crystal & symmetry & case & functional & result \\
\hline
Si4C3Ge & Amm2 & - & DFT-r2SCAN & lattice constant a 3.202 Å; lattice constant b 6.669 Å; lattice constant c 9.442 Å \\
TaV2Mn3(101) slab & P4/mmm, #123 & t_film = 8.3 Å & DFT-HSE06 & density of states within about 0.2 eV of the Fermi level 0.438 states/eV per atom \\
Sn5BiSb4 & I4/mmm, #139 & - & DFT-r2SCAN & formation energy 0.05 eV/atom \\
Pb4Sn4Se3Te5 & Cm, #8 & bismuth substitutional on lead (site 1 of 3), on 1 of 8 sublattice sites & AM05 & theoretical gap between filled and empty levels 0.000 eV \\
CaLaYAg & P4mm, #99 & - & GAM & density of states within about 0.2 eV of the Fermi level 1.603 states/eV per atom \\
Sb7As & Fmm2 & - & HSE06+D3(BJ) & theoretical band gap 0.00 eV \\
Zn8SSe7 & P3m1 & neutral Se vacancy (site 5 of 7), 48-atom cell, from the pure elements & r²SCAN+D3(BJ)-ATM & formation energy 4.03 eV \\
CaAl2O4 & P21/m, #11 & cerium substitutional on calcium, on 1 of 4 sublattice sites & PBEsol+SOC & net spin moment of the cell 1.967 μB; largest spin moment on one atom 1.200 μB; largest orbital moment on one atom, in size 0.696 μB \\
Cd2Zn3S2Se3(11-20) slab & R3m, #160 & t_film = 8.0 Å & r²SCAN+D4 & surface energy 0.47 J/m2 \\
Ba4La4SbAs3 & Amm2, #38 & - & DFT-r2SCAN & bulk modulus 37 GPa \\
Cd3Zn3TeS3Se2 & Cm, #8 & - & DFT-PBEsol & shear modulus (Hill average) 21.61 GPa; Young's modulus (Hill average) 57.88 GPa; highest zone-centre vibration of the computed cell 308.2 cm⁻¹; energy of mixing from Cd3Zn3S4Se2 and Cd3Zn3Te4Se2 in the Cm structure 9.517 meV/atom; Poisson's ratio (Hill average) 0.339; longitudinal speed of sound in a polycrystal 4.130 km/s \\
stannite Cu2HgSnTe4 & - & indium substitutional on copper, on 1 of 8 sublattice sites & r²SCAN+rVV10 & substitution energy 0.53 eV \\